compound; space group; case; theory; remark; result
an interstitial N2 molecule in amorphous In-Ga-Zn oxide (In:Ga:Zn = 1:4:1); -; mean over sites beside voids, Fermi level at the conduction band minimum, against N2 gas; DD-PBE0; "a learned potential made the glass; not checked against measurements; without dispersion"; formation energy of the defect in the 0 charge state 1.41 eV
CH3O adsorbed on Ru(0001) precovered with 11.8 O per nm²; -; 1.02 nm² cell; optB88-vdW//rev-vdW-DF2; the same calculation in rev-vdW-DF2 missed its lab check on clean surfaces; "formation energy w.r.t. CH4(g) + H2O(g) + H2(g) 0.92 eV; coverage-induced change in adsorption energy from the clean surface (positive if weaker) 0.64 eV"
F dopant at the O site of amorphous In-Ga-O with cation ratio In:Ga = 1:5; -; O position with first-shell Ga at 1.84, 1.87 Å and In at 2.09 Å in the undefected host, E_F at the CB minimum, (1/2)F2 and (1/2)O2 as energy references; HSE06 (relaxed in HSE06); "a learned potential made the glass; not checked against measurements; one site in one model"; formation energy of the defect in the -1 charge state 0.29 eV
CCHC adsorbed on Rh(111) precovered with 13.9 O per nm²; -; 1.01 nm² cell; optB88-vdW//rev-vdW-DF2; "the same calculation in rev-vdW-DF2 missed its lab check on clean surfaces; the surface itself rearranges; the layer rearranges into a higher form than its reference, and a lower one may exist; an adsorbed state may be short-lived"; "formation energy relative to CH4(g) and H2(g) 7.28 eV; coverage-induced change in adsorption energy from the clean surface (positive if weaker) 3.28 eV"
TaN; P-62m; neutral Ta vacancy; optB86b-vdW on r²SCAN geometries; not checked against measurements; formation energy with μ_Ta = E_bulk(Ta) 2.82 eV
F dopant at the O site of amorphous In-Zn-O with cation ratio In:Zn = 1:3; -; averaged across sites, E_F at the CBM, relative to half the F2 and half the O2 energies; HISS; "a learned potential made the glass; not checked against measurements; the sites that gave a value needn't be typical; some sites trap no further electrons; some of its traps are shallow in r2SCAN, and may ionise in a larger cell"; formation energy of the defect in the -1 charge state 1.24 eV
atomic B adsorbed on Pt(111); -; -; RPBE//rev-vdW-DF2; the same calculation in rev-vdW-DF2 missed its lab check; formation energy relative to BH3(g) and H2(g) -1.25 eV
SiH adspecies on the Si termination of TaSi2(10-12); -; -; RPBE//rev-vdW-DF2; the same calculation in rev-vdW-DF2 missed its lab check; formation energy relative to SiH4(g) and H2(g) -0.39 eV
CN adsorbed on Co/Si-terminated CoSi2(110); -; -; rev-vdW-DF2; this method missed its lab check; formation energy w.r.t. CH4(g) + NH3(g) + H2(g) 2.38 eV
interstitial H in amorphous Ga-Zn oxide (Ga:Zn = 1:1); -; mean over 6 sites with 2 Ga around the hydroxyl's O, Fermi level at the conduction band minimum, against ½H2; HSE06; "a learned potential made the glass; not checked against measurements"; formation energy of the defect in the +1 charge state -0.13 eV
interstitial-type H defect near the boundary of non-crystalline HfO2 on non-crystalline InGa3Zn2O8; -; 0.9 Å into the amorphous InGa3Zn2O8 from interface 1, bonded to 1 O at charge +1, bonded to 1 O at charge -1, Fermi level at the VBM of amorphous InGa3Zn2O8, against H2 molecules; HISS; "one site in one model; not checked against measurements"; formation energy, charge state +1 -4.28 eV
fluorine substituting for oxygen in amorphous indium gallium zinc oxide (In:Ga:Zn = 5:1:3); -; on a fourfold O site with Zn (1.91, 1.98 Å) and In (2.29, 2.50 Å) neighbors in the pristine host, Fermi energy at the conduction band edge, with respect to ½F2 and ½O2; HSE06; "a learned potential made the glass; not checked against measurements; one site in one model; includes a lasting rearrangement of the glass"; formation energy of the defect in the +1 charge state -1.93 eV